Calculated properties

Crystal, Symmetry, experimental value, Method, Calculated minimum direct band gap [eV]
SiC (silicon carbide), "P6₃, no. 173", "SiC (3C, F-43m): smallest direct gap 6.0 eV (298 K)", HSE, 3.93